Computed values

| formula | case | theory | Hirshfeld charge on the V atom [e] | Hirshfeld spin population on the V atom |
|---|---|---|---|---|
| gaseous V(vinyl)4⁺ | triplet, rearranged, cation of: tetravinylvanadium | ωB97X-D3(BJ) | 0.31 | 1.67 |